DFT results

aniline adsorbed on Ge(100)-(2×1), with one OH and one H on each dimer, and every OH on the same side of the row, molecular adsorbate, areal density 0.78 nm⁻² by rev-vdW-DF2//r2SCAN+rVV10 (remark: not checked against measurements) → binding energy to the surface (negative if bound) -0.77 eV
SiH3(NMe2) adsorbed on bare rutile TiO2(110), molecular adsorbate, areal density 0.87 nm⁻² by ωB97M-V//r2SCAN+rVV10 (remark: not checked against measurements; depends on the slab's thickness; at best metastable, as a reacted form is lower in r2SCAN+rVV10) → binding energy to the surface (negative if bound) -1.31 eV